Computed values

[r2SCAN] four-layer hexagonal BaO3Ru, (10-11) slab: surface energy γ = 1.1 J m⁻²
[r2SCAN+rVV10] Al2MgSc [P3m1, #156], (11-22) slab: surface energy γ = 1.3 J m⁻²
[r2SCAN+rVV10] cinnabar-type HgTe, (10-10) slab: surface energy γ = 0.3 J m⁻²
[r2SCAN] anatase-type O2Sn, (101) slab: surface energy γ = 1.0 J m⁻²
[r2SCAN+rVV10] Al2BiSb [I-42d], (116) surface: surface energy γ = 0.8 J m⁻²
[r2SCAN+rVV10] (C2H6)(CH4)(HCl)2(PBrF2) [P-1, #2], (10-1) slab (remark: perhaps lowered by a distortion): surface energy γ = 0.1 J m⁻²
[r2SCAN] ErHg2 [P6/mmm, #191], (10-12) slab: surface energy γ = 0.9 J m⁻²
[r2SCAN] CsHgSb [Pbca, #61], (211) slab: surface energy γ = 0.2 J m⁻²
[r2SCAN] Ge2Se [Cmmm, #65], (100) slab: surface energy γ = 0.5 J m⁻²
[r2SCAN] Ge3O12SiSn2 [Cmm2, #35], (100) slab: surface energy γ = 1.1 J m⁻²
[r2SCAN] Mn2OsN [P-6m2], (0001) surface, no spin: surface energy γ = 2.7 J m⁻²
[r2SCAN] As2CuLa3Te2 [Fdd2, #43], (120) slab (remark: may be polar): surface energy γ = 0.8 J m⁻²